First-principles data

* SrAuSi (P-6m2), Ga substituting for Si, 1 in 8: PBEsol+SOC DOS within ~0.4 eV of EF 0.543 states/eV per atom
* intermetallic Au5AgZn4 (No. 123), Sn_Zn center (8-fold site), 1 in 16: r2SCAN+rVV10 DOS within ~0.4 eV of EF 0.246 states/eV per atom
* intermetallic Ca2Mg3Zn (No. 166): PBEsol DOS within ~0.4 eV of EF 0.656 states/eV per atom
* lead iron tantalum oxide (Pb2FeTaO6) (No. 38), neutral V_O center (next to 1 Fe and 1 Ta), 30-atom cell: PBEsol (remark: not the ground state) DOS within ~0.4 eV of EF 0.234 states/eV per atom, degree of spin polarisation around EF -77.49 %, net spin magnetic moment per cell 10.92 Bohr magnetons, maximum site-projected spin moment 3.481 Bohr magnetons
* Si4GeSn3 (No. 156), In_Sn center (site 1 of 3), 16.7% In: r²SCAN DOS within ~0.4 eV of EF 0.144 states/eV per atom
* CrMnNi6 (P4/mmm), neutral Ni vacancy (next to 4 Cr and 8 Ni), 32-atom cell: r²SCAN DOS within ~0.4 eV of EF 0.918 states/eV per atom, degree of spin polarisation around EF 10.46 %, net spin magnetic moment per cell 34.49 Bohr magnetons, maximum site-projected spin moment 3.664 Bohr magnetons
* Bi-I, As_Bi center, 1 in 32: SCAN+rVV10 (remark: doubtful) DOS within ~0.4 eV of EF 0.184 states/eV per atom
* intermetallic LaY2Pd9 (No. 123), Sc_Y center, 1 in 4: HSE06 DOS within ~0.4 eV of EF 0.242 states/eV per atom
* Ni4AuS8 (F-43m), neutral S vacancy (3-fold site), 26-atom cell: r²SCAN DOS within ~0.4 eV of EF 0.493 states/eV per atom
* GeSi3C (No. 8): HSE03 DOS within ~0.4 eV of EF 0.062 states/eV per atom
* intermetallic Ti2IrRh9 (No. 123), neutral V_Ir center, 48-atom cell: PBEsol DOS within ~0.4 eV of EF 0.918 states/eV per atom
* intermetallic Sr2Ca3Ir2 (No. 2): r²SCAN DOS within ~0.4 eV of EF 0.460 states/eV per atom
* B2 CoSi, Cu_Co center, 1 in 16: LDA DOS within ~0.4 eV of EF 0.784 states/eV per atom, degree of spin polarisation around EF -3.95 %, net spin magnetic moment per cell 1.332 Bohr magnetons, maximum site-projected spin moment 0.168 Bohr magnetons
* yttrium nickel boride (YNi5B2) (No. 71): r2SCAN+SOC DOS within ~0.4 eV of EF 0.507 states/eV per atom
* intermetallic Fe4CoAl (No. 123), neutral Al_Fe center (14-fold site), 24-atom cell: r²SCAN DOS within ~0.4 eV of EF 0.551 states/eV per atom, degree of spin polarisation around EF -44.15 %, net spin magnetic moment per cell 45.03 Bohr magnetons, maximum site-projected spin moment 2.903 Bohr magnetons
* ytterbium copper arsenide (YbCuAs2) (No. 129): r2SCAN+SOC DOS within ~0.4 eV of EF 2.223 states/eV per atom